Simulation summary

When the Cs2CaClI3(0 1 0) surface (Immm, No. 71) (12.1 Å slab) is calculated with HSE06, the calculated band gap is 4.81 eV.
We ran rMS-RPBEl on Bi-site Ru in SrBi2O6 (P-31m, No. 162) (25% Ru doping) and found that its calculated gap between filled and empty levels is 0.089 eV.